| formula | case | theory | remark | principal ⁵⁵Mn hyperfine value (smallest in size) [MHz] | principal ⁵⁵Mn hyperfine value (middle in size) [MHz] | principal ⁵⁵Mn hyperfine value (largest in size) [MHz] | core-polarization part of the isotropic ⁵⁵Mn hyperfine coupling [MHz] |
|---|---|---|---|---|---|---|---|
| zincblende Si$_{0.5}$Ge$_{0.5}$ | Mn$_\text{Si}$ center, an ordered alloy, charge -2, spin 5/2, about Td symmetry, nucleus: Mn with 4 Ge at 2.46 Å, part of the defect and with the most spin | hybrid DFT (HSE06) | transition-metal guests' couplings missed their lab check; the orbital term is left out, and may be large | -50.2 | -50.2 | -50.2 | -216 |